{"compound": "β-GaSe", "space_group": "P63/mmc", "system": "+1.5% uniaxial strain along [1-100], other dimensions held", "method": "rVV10", "energy relative to the unstrained cell [meV/atom]": 1.514, "uniaxial stress, positive in tension [GPa]": 1.240}